Q: What does PBE0-D3(BJ) give for the gas-phase reaction SnMeCl3 → SnCl3 + Me?
A: The reactant Sn-C distance to the leaving group is 2.114 Å, the Σ(Wiberg-Mayer bond orders) to the leaving ligand is 0.87, the relaxed force constant of the dissociating bond is 227 N/m, the net Bader charge on the leaving group in the reactant is -0.24 e and the electronic bond dissociation energy without fragment relaxation is 315 kJ mol⁻¹.

Q: What does PBE0-D3(BJ) give for the gas-phase reaction Sn(CH2Ph)Cl3 → SnCl3 + CH2Ph?
A: The reactant Sn-C distance to the leaving group is 2.147 Å, the Σ(Wiberg-Mayer bond orders) to the leaving ligand is 0.81, the relaxed force constant of the dissociating bond is 190 N/m, the net Bader charge on the leaving group in the reactant is -0.21 e and the electronic bond dissociation energy without fragment relaxation is 275 kJ mol⁻¹.

Q: What does PBE0-D3(BJ) give for the gas-phase reaction SnMe3(Me-amd) → SnMe2(Me-amd) + Me (Me-amd: N,N'-dimethylacetamidinato)?
A: The reactant Sn-C distance to the leaving group is 2.166 Å, the Σ(Wiberg-Mayer bond orders) to the leaving ligand is 0.81, the relaxed force constant of the dissociating bond is 194 N/m, the net Bader charge on the leaving group in the reactant is -0.44 e and the electronic bond dissociation energy without fragment relaxation is 333 kJ mol⁻¹.

Task: estimate the PBE0-D3(BJ) result for the gas-phase reaction SnMe2(OMe)2 → SnMe(OMe)2 + Me.
Answer: reactant Sn-C distance to the leaving group 2.125 Å, Σ(Wiberg-Mayer bond orders) to the leaving ligand 0.87, relaxed force constant of the dissociating bond 224 N/m, net Bader charge on the leaving group in the reactant -0.33 e and electronic bond dissociation energy without fragment relaxation 327 kJ mol⁻¹